VGa3Sb4 (P-43m) by r²SCAN+rVV10 => calculated density 5.38 g/cc, decomposition energy ΔE_d (compound minus competing phases) 181 meV per atom, cohesion energy 3.19 eV/atom